First-principles data

Fe3CoNi [R3m] was studied in EAM (force field) (remark: not the ground state), where its bulk modulus K equals 140 GPa.

Within PET-OMat-S (machine-learned potential), Cu2 Ge1 Mg1 Se4 [I-42m, No. 121] is found to have a bulk modulus K of 56 GPa.

Within PET-OMAD-S (machine-learned potential), Al4 As1 Ga4 N7 [Cm, No. 8] is found to have a bulk modulus K of 156 GPa.

Ir2NiGe4 (iridium nickel germanide) [C2/m, No. 12] was studied in DFT (PBEsol), where its bulk modulus K equals 128 GPa.

Au1 Ca1 In4 Ir1 Sr1 [P1, No. 1] was studied in PET-OMat-S (machine-learned potential), where its bulk modulus K equals 56 GPa.

Within MACE-MPA-0 (machine-learned potential), Co4 Fe4 Mn2 Pd1 Pt1 [C2/m, No. 12] is found to have a bulk modulus K of 176 GPa.

Within MACE-MPA-0 (machine-learned potential), intermetallic Ca2AuGa [Fm-3m, No. 225] is found to have a bulk modulus K of 40 GPa.

TiNb2Mo6 [P-1] was studied in DFT (PBEsol), where its bulk modulus K equals 238 GPa.

Within MACE-MPA-0 (machine-learned potential), ordered LaPd2Zn1.5Hg0.5 [C222, No. 21] is found to have a bulk modulus K of 76 GPa.

ordered LiSi0.5Ge1.5As3 [P1, No. 1] was studied in DFT (r2SCAN), where its bulk modulus K equals 51 GPa.

Within DFT (PBEsol), BaCuSnSb (barium copper tin antimonide) [Cmcm, No. 63] is found to have a bulk modulus K of 54 GPa.

Within MACE-MPA-0 (machine-learned potential), intermetallic Ti5Co4Al [P4/mmm, No. 123] is found to have a bulk modulus K of 153 GPa.

ordered HfSe1.75S0.25 [Pm, No. 6] was studied in r²SCAN+D3(BJ), where its bulk modulus K equals 34 GPa.

Within SevenNet-l3i5 (machine-learned potential), Ta4HfV3C6 [P1] is found to have a bulk modulus K of 232 GPa.

S1 Se1 Te1 Y2 [Cm, No. 8] was studied in MACE-MPA-0+D3(BJ) (machine-learned potential), where its bulk modulus K equals 28 GPa.

intermetallic Ca3Zn4 [Immm, No. 71] was studied in DFT (r2SCAN), where its bulk modulus K equals 35 GPa.

intermetallic ZrTaW4 [P6_3mc, No. 186] was studied in PET-OMat-S (machine-learned potential), where its bulk modulus K equals 217 GPa.

Within DFT (PBEsol), CaIr2RhAl4 [R-3m] is found to have a bulk modulus K of 100 GPa.

Ag2BiO3 (silver bismuth oxide) [Pc, No. 7] was studied in SevenNet-0 (machine-learned potential), where its bulk modulus K equals 92 GPa.

Within PET-OMat-S (machine-learned potential), intermetallic Y3Lu3Ru4Ni2 [I4/mmm, No. 139] is found to have a bulk modulus K of 105 GPa.

Within SevenNet-l3i5 (machine-learned potential), Cl1 F3 H2 Na6 [Cm, No. 8] is found to have a bulk modulus K of 29 GPa.

intermetallic Nb4Co3IrPb4 [P-43m, No. 215] was studied in HISS, where its bulk modulus K equals 178 GPa.

Within MACE-MPA-0 (machine-learned potential), Hf4 N4 O1 [I4/m, No. 87] is found to have a bulk modulus K of 200 GPa.

Within DFT (PBEsol), SnSi2GeSe8 [C2] is found to have a bulk modulus K of 19 GPa.